DFT results

When a Zn atom (bonded to 4 O at 1.87 to 2.12 Å) in amorphous indium gallium zinc oxide with an atomic ratio of In:Ga:Zn = 1:4:1 (quenched structure 4, no defects) is calculated with r2SCAN (remark: such values missed their lab check; a learned potential made the glass), the C_Q(⁶⁷Zn) is 28.8 MHz and the quadrupolar asymmetry is 0.67.
We ran LAK on r2SCAN geometries on an O atom (bonded to 2 In and 2 Zn; 2.81 Å from the defect) at an O vacancy holding one H (charge -1; as H on metal; the missing O was bonded to 5 Zn; nearest metals Zn at 1.8 Å, Zn at 1.9 Å, Zn at 2.1 Å, Zn at 2.2 Å and Zn at 2.3 Å) in amorphous indium-zinc oxide (1:2 In:Zn) (remark: such values missed their lab check; a learned potential made the glass; it may ionize in a larger cell; metals trap two of the electrons, and in HSE06 such forms are almost never as stable as charge +1) and found that its ¹⁷O NMR quadrupolar coupling parameter C_Q is -1.38 MHz.
We ran DD-PBE0 on HSE06 geometries on the Y_Zr–Ta_Hf pair in HfZrO4 (HZO) (Pc, No. 7) (polar orthorhombic phase, Hf and Zr in alternate (001) planes, charge -1, spin 1/2, about C1 symmetry, nucleus: Zr with 7 O at 2.05 to 2.25 Å, 3.46 Å from the atom with the most spin) and found that its atomic spin population (Voronoi partitioning) is 0.010 electrons.
When the Al_i defect in diamond cubic silicon (Fd-3m, No. 227) (charge +2, Td symmetry, atom: the defect's Al, with 10 Si as neighbours) is calculated with RPBE at r2SCAN's lattice, the ω_E (stiffest axis, all other atoms clamped, 64-site cell, 1 k-point) is 279 1/cm.
When wurtzite GaN co-doped with Mg (12.5% of cation sites) and Sn (12.5% of cation sites) (stress-free, Ga36Mg6Sn6N48 SQS supercell, one configuration) is calculated with r2SCAN+rVV10 (remark: not checked against measurements), the a-axis lattice constant is 3.241 Å and the c is 5.243 Å.
When the Si–N scission of a water-solvated silicon nitride cluster (Si(OH)F2-NHSiH3) by H3PO4 in combination with the H3O⁺ cation (associative reaction path, 1 M etchant as a preformed complex, 3 added explicit waters) is calculated with LC-ωPBE-D3(BJ)/SMD//B3LYP-D4 (remark: this method missed its lab check), the ΔG(separated reactants → reactant complex) at 25 °C is 28.4 kJ mol⁻¹, the ΔG‡(TS1) vs. separated reactants (Si–O formation, 25 °C) is 55.7 kJ mol⁻¹, the relative free energy ΔG of the adduct IM1 at 25 °C (separated reactants taken as zero) is 29.4 kJ mol⁻¹, the TS2 free energy referenced to the free reactants (H-transfer step, T = 25 °C) is 39.5 kJ mol⁻¹, the relative free energy at 25 °C of the adduct formed as the second intermediate, with the sum of the isolated reactants set to zero is -3.9 kJ mol⁻¹ and the relative Gibbs energy of the post-reaction complex (25 °C, separated reactants as zero) is -37.0 kJ mol⁻¹.
We ran ωB97M-V/SMD//B3LYP-D4 on the first transition state in the aqueous cleavage of the B-O bond of B(OH)2-OSi(OH)3 (a cluster model of borosilicate glass) by OH⁻ (no further explicit waters, etchant at 1 mol/L, associative path; at this point: B-O forms and H transfer) and found that its B-O Wiberg bond order (bond to the leaving group) is 0.90, its net atomic charge of the boron centre from intrinsic atomic orbitals is 0.92 e, its charge of the departing O atom in the intrinsic atomic orbital basis is -0.91 e and its bond order (Wiberg) of the nascent B–O bond is 0.31.
We ran r2SCAN+rVV10 on an N atom (in C8H24N4Ta; bonded to 2 C and Ta; accepting an H bond from O; one of 4 alike) of the adsorbed product of the step O-H* + Ta(NMe2)5 → O-Ta(NMe2)4* + HNMe2 on OH-terminated amorphous Ta2O5 (4.7 OH nm⁻²) (coverage = 0.79/nm2) (remark: one small patch, and a learned potential made the glass; the surface is metastable, as it has a lower form; the product may have lower forms) and found that its bond distance R(N–C) is 1.46 Å, its bond distance R(N–Ta) is 2.14 Å, its d(H···A) of the H-bond accepted from O is 1.84 Å and its vertical distance above the highest heavy atom of the adsorbate-free surface is 0.4 Å.
We ran r2SCAN on the W atom adsorbed on Si-terminated WSi2(101) (C11b phase) (unreconstructed, termination with the lowest surface energy) (remark: this method missed its lab check on pure metals' adatoms; a lower path may exist; uses lower magnetic states in which it wasn't relaxed; this ideal face wouldn't be stable in equilibrium; may not be converged with the cell's size) and found that its Q_⊥ (E_f + E_m) for diffusion perpendicular to [010], stoichiometric crystal at 300 °C is 4.28 eV.
When the Sc_Hf–C_O pair in o-hafnia (Pca2_1, No. 29) (lowest formation energy configuration for each q) is calculated with r2SCAN (remark: not checked against measurements), the minimum principal component of the elastic dipole tensor, charge state -1, Fermi level at the valence band maximum (positive for expansion) is -1.0 eV, the intermediate principal component of the defect elastic dipole in charge state -1, Fermi energy at the valence-band maximum, positive for a defect that expands the host is 14.7 eV and the highest principal component of the elastic dipole tensor, P_max (charge state -1, Fermi level at the valence band maximum, positive for expansion of the host) is 17.0 eV.
When dissolved Ca in ZrB2 (P6/mmm) (rich limits set by the pure elements or spontaneous vacancies, ignoring other compounds) is calculated with optB86b-vdW on r2SCAN geometries (remark: the same calculation in r2SCAN missed its lab check; may not be converged with the cell's size; this route is in doubt), the activation energy for Zr-vacancy-mediated diffusion at equilibrium under Zr-rich conditions, referenced to the most stable site is 11.33 eV and the equilibrium E_a for Zr-vacancy-assisted diffusion from the ground-state site, B-rich is 8.17 eV.
We ran optB88-vdW//rev-vdW-DF2 on ligand dissociation Al(acac)(CH3)2* → Al(acac)(CH3)* + CH3* on the Pt(111) surface (acac: acetylacetonate) (remark: this method puts whole depositions too far uphill; a bond is so stretched that an adsorbate may be little more than its pieces) and found that its energy of reaction with all species adsorbed separately is -1.19 eV.
When O_i near the a-ZrO2/a-Al2O3 interface (interface 1, 1.5 Å inside the a-Al2O3, the +2 charge state binding to 1 Al and 3 Zr, the -2 state to 3 Al and 1 Zr) is calculated with HISS (remark: one site in one model; the defect moves or rebonds away from this site; its depth differs with its charge; the same calculation in HSE06 missed its lab check), the effective correlation energy U_eff at charge state +1 is -0.89 eV.
When the Zn_In–N_O pair in c-indium(III) oxide (charge +1, spin 1/2, on the In site with 6 O at a mean 2.19 Å, about C1 symmetry, nucleus: Zn with 5 O at 2.02 to 2.15 Å, part of the defect, 2.34 Å from the atom with the most spin) is calculated with DD-PBE0 on HSE06 geometries, the ⁶⁷Zn electric quadrupole coupling e²qQ/h is 24.3 MHz and the atomic spin population (Voronoi partitioning) is 0.013 electrons.
When Hf on La's site next to interstitial O in hexagonal La2O3 (P-3m1) (charge -1) is calculated with r2SCAN (remark: such values missed their lab check), the initial-state O 1s core-level shift ΔE_B with respect to the perfect crystal for the atom at 1.0 Å from the defect centre is -0.70 eV, the O 1s binding-energy shift from the defect-free crystal in the initial-state approximation (average of 3 atoms 2.4 Å from the defect center) is 0.29 eV, the O 1s binding-energy shift from the defect-free crystal in the initial-state approximation (average of 3 atoms 2.9 Å from the defect center) is -0.43 eV, the initial-state O 1s core-level shift ΔE_B with respect to the perfect crystal for the atom at 3.2 Å from the defect centre is 0.01 eV and the initial-state O 1s core-level shift ΔE_B with respect to the perfect crystal for the atom at 3.4 Å from the defect centre is -0.48 eV.
We ran HSE06 on the Se_N defect in Si2CN4 (silicon carbodiimide nitride) (Aea2, No. 41) (8b site, CN = 1 (C), d_avg = 1.21 Å) and found that its nearest-neighbour Se–C distance, charge state +1 is 1.75 Å, its Se displacement from the ideal lattice site, charge state +1 is 0.91 Å, its nearest-neighbour Se–C distance, charge state 0 is 1.89 Å, its Se displacement from the ideal lattice site, charge state 0 is 0.81 Å, its nearest-neighbour Se–Si distance, charge state -1 is 2.15 Å and its Se displacement from the ideal lattice site, charge state -1 is 0.94 Å.